[DFT-LDA] GeCu₂O₄ (C2/c), titanium on the germanium site, 1 of 4 replaced (remark: doubtful: it includes the strain energy of another functional's geometry): energy of substitution = -3.92 eV
[r2SCAN meta-GGA] Sb₂Se₂Te (R3̄m), arsenic on the selenium site, 1 of 14 replaced (remark: doubtful: it includes the strain energy of another functional's geometry): energy of substitution = 0.90 eV
[r2SCAN meta-GGA] NiAl (nickel monoaluminide) (P3̄m1), gallium on the aluminum site (next to 9 Al and 3 Ni), 1 of 27 replaced (remark: doubtful): energy of substitution = -0.58 eV
[SCAN+rVV10] Ta₂O₅ (ditantalum pentoxide) (Cmmm), iridium on the tantalum site, 1 of 8 replaced (remark: doubtful: it includes the strain energy of another functional's geometry): energy of substitution = 9.17 eV
[DFT-LDA] Sr₂Au₃AgGa₄ (C222), copper on the gold site (5-fold site), 1 of 9 replaced (remark: doubtful: it includes the strain energy of another functional's geometry): energy of substitution = 0.83 eV
[DFT (PBEsol)] ZrNiCuAl (P3̄m1), gallium on the aluminum site (next to 6 Ni), 1 of 8 replaced: energy of substitution = 0.14 eV
[MACE-MPA-0 (machine-learned potential)] SiO₂ (silicon(IV) oxide) (C2/m), silver on the silicon site (site 2 of 3), 1 of 12 replaced: energy of substitution = 10.91 eV
[PET-OMat-S (machine-learned potential)] InAl₂As₃ (Cc), boron on the aluminum site (site 1 of 2), 1 of 12 replaced: energy of substitution = 2.00 eV
[vdW-DF-cx] Ba2LaTaO6 (R-3), Ir substituting for Ta, 1 in 4 (remark: doubtful: it includes the strain energy of another functional's geometry): energy of substitution = 8.24 eV
[PET-MAD-S 1.6 (machine-learned potential)] Hf4SnC2Se (P-6m2), Br substituting for Se, 1 in 4: energy of substitution = 1.38 eV
[r2SCAN+D3(BJ)-ATM] 1T-silicon ditelluride, antimony on the tellurium site, 1 of 36 replaced (remark: doubtful: it includes the strain energy of another functional's geometry): energy of substitution = 0.75 eV
[DFT (PBEsol)] NiAs-type ScTe (P63/mmc), Ti substituting for Sc, 1 in 18: energy of substitution = 1.25 eV
[r2SCAN meta-GGA] Zr₃O (P6₃22), hydrogen on the oxygen site, 1 of 6 replaced: energy of substitution = 5.54 eV
[DFT (PBEsol)] UNi₂Si₂ (Fmmm), gallium on the silicon site, 1 of 12 replaced: energy of substitution = 1.09 eV
[optPBE-vdW] ZnGeAs₂ (zinc germanium diarsenide) (P4̄m2), bismuth on the germanium site, 1 of 8 replaced (remark: doubtful: it includes the strain energy of another functional's geometry): energy of substitution = 0.77 eV
[MACE-MPA-0 (machine-learned potential)] SrAuSi (P-6m2), Sn substituting for Si, 1 in 8: energy of substitution = -0.11 eV